r2SCAN gives monoclinic Fe4Rh2Ir3 (C2/m) a ħω_p of 2.86 eV, a Fermi-surface rms average of v_F of 2.66 ×10⁵ m/s, a bulk resistivity × electron mean free path of 17.1 ×10⁻¹⁶ Ω m², a lowest plasma frequency ω_p of 2.33 eV, a max. plasma freq. of 3.25 eV and a ρλ product along the best axis of 13.1 ×10⁻¹⁶ Ω m². r2SCAN gives Nb3Ni20B6 (Fm-3m) a ħω_p of 2.44 eV, a Fermi-surface rms average of v_F of 1.77 ×10⁵ m/s and a bulk resistivity × electron mean free path of 16.0 ×10⁻¹⁶ Ω m². r2SCAN gives rhombohedral Ti3Fe8Ge (R3m) a ħω_p of 2.73 eV, a Fermi-surface rms average of v_F of 2.59 ×10⁵ m/s, a bulk resistivity × electron mean free path of 18.5 ×10⁻¹⁶ Ω m², a lowest plasma frequency ω_p of 2.61 eV, a max. plasma freq. of 2.95 eV and a ρλ product along the best axis of 17.4 ×10⁻¹⁶ Ω m². r2SCAN predicts that Sc3PdO (Cmcm) has a ħω_p of 2.68 eV, a Fermi-surface rms average of v_F of 2.47 ×10⁵ m/s, a bulk resistivity × electron mean free path of 17.9 ×10⁻¹⁶ Ω m², a lowest plasma frequency ω_p of 1.78 eV, a max. plasma freq. of 3.05 eV and a ρλ product along the best axis of 13.8 ×10⁻¹⁶ Ω m². r2SCAN gives Sc2Zn2Ge3 (C2/m) a ħω_p of 3.00 eV, a Fermi-surface rms average of v_F of 4.63 ×10⁵ m/s, a bulk resistivity × electron mean free path of 27.0 ×10⁻¹⁶ Ω m², a lowest plasma frequency ω_p of 2.30 eV, a max. plasma freq. of 3.74 eV and a ρλ product along the best axis of 18.2 ×10⁻¹⁶ Ω m². r2SCAN predicts that tetragonal ZrTi2Pd3 (P4/mmm) has a ħω_p of 4.73 eV, a Fermi-surface rms average of v_F of 4.17 ×10⁵ m/s, a bulk resistivity × electron mean free path of 9.65 ×10⁻¹⁶ Ω m², a lowest plasma frequency ω_p of 4.60 eV, a max. plasma freq. of 4.98 eV and a ρλ product along the best axis of 9.64 ×10⁻¹⁶ Ω m². r2SCAN gives tetragonal BaYZn2 (P4/mmm) a ħω_p of 4.08 eV, a Fermi-surface rms average of v_F of 5.03 ×10⁵ m/s, a bulk resistivity × electron mean free path of 15.4 ×10⁻¹⁶ Ω m², a lowest plasma frequency ω_p of 3.19 eV, a max. plasma freq. of 4.46 eV and a ρλ product along the best axis of 12.8 ×10⁻¹⁶ Ω m². r2SCAN gives La2AgZn7 (P-4m2) a ħω_p of 4.10 eV, a Fermi-surface rms average of v_F of 3.87 ×10⁵ m/s, a bulk resistivity × electron mean free path of 13.1 ×10⁻¹⁶ Ω m², a lowest plasma frequency ω_p of 3.33 eV, a max. plasma freq. of 4.43 eV and a ρλ product along the best axis of 11.1 ×10⁻¹⁶ Ω m². r2SCAN predicts that tetragonal SrCaMgZn (P4mm) has a ħω_p of 4.43 eV, a Fermi-surface rms average of v_F of 5.41 ×10⁵ m/s, a bulk resistivity × electron mean free path of 15.2 ×10⁻¹⁶ Ω m², a lowest plasma frequency ω_p of 4.04 eV, a max. plasma freq. of 4.61 eV and a ρλ product along the best axis of 14.9 ×10⁻¹⁶ Ω m². r2SCAN predicts that orthorhombic Mg3Cu2Ga3 (Cmcm) has a ħω_p of 5.41 eV, a Fermi-surface rms average of v_F of 7.93 ×10⁵ m/s, a bulk resistivity × electron mean free path of 14.3 ×10⁻¹⁶ Ω m², a lowest plasma frequency ω_p of 4.74 eV, a max. plasma freq. of 6.49 eV and a ρλ product along the best axis of 10.6 ×10⁻¹⁶ Ω m². r2SCAN gives cubic ZrCu4Ga (F-43m) a ħω_p of 3.98 eV, a Fermi-surface rms average of v_F of 3.84 ×10⁵ m/s and a bulk resistivity × electron mean free path of 12.6 ×10⁻¹⁶ Ω m². r2SCAN gives orthorhombic Sc3Ge5 (Fdd2) a ħω_p of 2.84 eV, a Fermi-surface rms average of v_F of 4.14 ×10⁵ m/s, a bulk resistivity × electron mean free path of 26.9 ×10⁻¹⁶ Ω m², a lowest plasma frequency ω_p of 2.13 eV, a max. plasma freq. of 3.47 eV and a ρλ product along the best axis of 19.6 ×10⁻¹⁶ Ω m².